First-principles data

Within HSE06 on r2SCAN+rVV10 geometries, a free-standing (112) slab of tetragonal (P42/nmc) Hf0.5Zr0.5O2 with 8 cation layers (indexed on a 3.6 × 3.6 × 5.2 Å cell, Hf and Zr in alternate planes, with 1 × (O replaced by NH) on each face per 37 Å² cell) (remark: not checked against measurements; it may have no barrier to the lower form; sensitive to the arrangement of H; only metastable; the k-mesh can miss a band edge) is found to have an ionisation energy (mean of both faces) of 6.56 eV, a mean of the top- and bottom-surface EAs of 1.36 eV and a computed VBM–CBM gap (counting any surface states) of 5.21 eV. a free-standing (010) film of 6 cation layers cut from polar orthorhombic (Pca21) ZrO2 (polar axis c, with 2 HF taken up on each face per 27 Å² cell) was studied in one-shot HSE06 on r2SCAN+rVV10 orbitals and geometries (remark: not checked against measurements; sensitive to the arrangement of H; the k-mesh can miss a band edge), where its ionisation energy (mean of both faces) equals 8.72 eV and its mean of the top- and bottom-surface EAs equals 2.98 eV. a free-standing (101) slab of tetragonal (P42/nmc) HfO2 with 8 cation layers (indexed on a 3.6 × 3.6 × 5.2 Å cell, with 4 H2O taken up on each face per 45 Å² cell) was studied in r2SCAN+rVV10 (remark: the same calculation in HSE06 missed its lab check; it may have no barrier to the lower form; sensitive to the arrangement of H; only metastable; the k-mesh can miss a band edge), where its ionisation potential from the bulk valence band maximum averaged over the two faces equals 5.69 eV.